| compound | symmetry | method | density of electronic states at ε_F [per eV per atom] |
|---|---|---|---|
| Ag2BaSbTe4 | I222 | r²SCAN+rVV10 | 0.51 |